DFT results

trigonal Rb₂LiCrBr₆ (space group P-3m1) was studied in MS1, where its maximum atom-resolved spin moment equals 2.956 Bohr magnetons.